trigonal ScY2N3 (#164) / r2SCAN meta-GGA / field gradient Vzz (Y): -1.31 ×10²¹ V/m² / field gradient's asymmetry (Y): 0.00 / field gradient Vzz (Sc): 0.81 ×10²¹ V/m² / field gradient's asymmetry (Sc): 0.00 / quadrupole coupling size (Sc): 4.32 MHz / highest NQR line (Sc): 0.926 MHz